When the (22-41)[1-100] symmetric tilt grain boundary in AlB2-type TiB2 is calculated with RPBE (remark: not checked against measurements), the excess energy of the grain boundary per unit area is 2.572 J/m².
When an O atom (in a molecule with no bond to the surface; bonded to C; one of 2 alike) of intact adsorbed RuCpEt(CO)2 on amorphous SiO2 with 4.1 OH per nm² (coverage 0.69 per nm²) is calculated with PBEsol ΔSCF on r²SCAN+rVV10 geometries (remark: not checked against measurements; one small patch, and a learned potential made the glass; the surface is metastable, as it has a lower form), the core-level O 1s binding-energy shift (relative to O bonded to C in gaseous RuCpEt(CO)2) is -0.61 eV.
When Ga at an interstitial site in c-Si (charge +1, atom: Si with 4 Si at 2.35 to 2.43 Å and 1 Ga at 2.49 Å, 2.5 Å from the defect) is calculated with r²SCAN ΔSCF (remark: such values missed their lab check; one k-point can split like atoms by about 0.3 eV; the frozen core may make Si's shifts 10 to 20% too large), the EB(Si 2p) − EB(Si 2p, perfect crystal) is 0.62 eV, the initial-state contribution to the Si 2p core-level shift relative to the perfect crystal is 0.73 eV and the final-state term of the Si 2p CLS (referenced to the defect-free bulk) is -0.11 eV.
We ran DFT-r2SCAN on an O atom (bonded to 4 In; 2.92 Å from the defect) at interstitial H (charge -1; as H on metal; nearest metals In at 2.0 Å, In at 2.0 Å, In at 2.7 Å, In at 3.1 Å and In at 3.2 Å) in amorphous indium-zinc oxide (5:1 In:Zn) (remark: such values missed their lab check; a learned potential made the glass; usually not the lowest form at this charge; includes a lasting rearrangement of the glass) and found that its ¹⁷O QCC (C_Q) is 2.79 MHz and its EFG asymmetry parameter η is 0.58.
When the gas-phase dissociative ionization e⁻ + SiMe2(OtBu) → SiMe2 + OtBu⁺ (rearranged) + 2 e⁻ is calculated with r²SCAN-D4//ωB97X-D3(BJ) (remark: not checked against measurements), the reaction threshold energy from thermochemistry at 0 K is 9.85 eV.
We ran DFT-r2SCAN on an O atom (bonded to 1 In, 1 Ga and 2 Zn; 2.73 Å from the defect) at an O vacancy holding two H (charge 0; as two H on metals; the missing O was bonded to 2 In and 2 Zn; nearest metals Zn at 2.0 Å, In at 2.1 Å, In at 2.2 Å, Zn at 2.5 Å and Zn at 3.4 Å) in non-crystalline In–Ga–Zn oxide with [In]:[Ga]:[Zn] = 2:1:1 (remark: not checked against measurements; a learned potential made the glass; with the core hole its sign may differ) and found that its O 1s BE shift (initial state only) vs. mean O BE of the defect-free film is 0.68 eV and its initial-state O 1s core-level shift (CLS) from the same atom's binding energy in the pristine structure is 0.25 eV.
We ran rev-vdW-DF2 on the H-transfer step from adsorbed HCN to the Ir(211) surface, HCN* → CN* + H* (remark: not checked against measurements) and found that its ΔE_rxn (species adsorbed separately) is -0.40 eV.
When one Ne atom in OH-containing amorphous SiO2 (OH/Si molar ratio 1/6, cell composition Si36O75H6) (in one cell's bottleneck window, ringed by 7 silicon and 7 oxygen atoms, centered 2.01 Å from the nearest atom of the unperturbed matrix, closest approach 2.16 Å between neon and hydrogen) is calculated with r²SCAN+rVV10 (remark: not checked against measurements; the glass is a bond-switching model), the activation energy of permeability (peak of the lowest-barrier path across the glass, gas-phase reference) is 0.47 eV, the overall diffusion barrier along the optimal minimum-energy path (MEP) through the glass, referenced to the lowest-energy site is 0.63 eV and the ZPE correction to the permeation barrier is 0.03 eV.